First-principles data

Ta4Al5 in I4/mmm was studied in HSE06 (remark: doubtful: it includes the strain energy of another functional's geometry), where its energy of formation equals -0.31 eV/atom.
Within mBEEF, Ti6Ir7Al16 in #225 (remark: doubtful: it includes the strain energy of another functional's geometry) is found to have an energy of formation of -0.86 eV/atom.
Within PBEsol, ordered YHf0.5Zr0.5Zn6 in #187 is found to have an energy of formation of -0.28 eV/atom.
Mg4Hf4Cu3AgIn4 in #215 was studied in r2SCAN, where its energy of formation equals -0.06 eV/atom.
Cr2Co3Ni3S8 in #22 was studied in OFR2 (remark: doubtful: it includes the strain energy of another functional's geometry), where its energy of formation equals -0.56 eV/atom.
Within r2SCAN, Ti6SnSb2 in P-62m is found to have an energy of formation of -0.43 eV/atom.
CdHg2SeTe2 in #36 was studied in r2SCAN+SOC (remark: doubtful: it includes the strain energy of another functional's geometry), where its energy of formation equals -0.37 eV/atom.
Within HSE06, CaZnSe2 in Cmmm is found to have an energy of formation of -1.33 eV/atom.
RhBiS2 in #166 was studied in OFR2 (remark: doubtful: it includes the strain energy of another functional's geometry), where its energy of formation equals -0.47 eV/atom.
Within HSE06, Ir4Cu in #87 is found to have an energy of formation of 0.08 eV/atom.
Within r2SCAN, Nb2CoAl3 in #194 is found to have an energy of formation of -0.47 eV/atom.
Within LDA, BaSr3Cu2O6 in C2 (remark: doubtful: it includes the strain energy of another functional's geometry) is found to have an energy of formation of -2.54 eV/atom.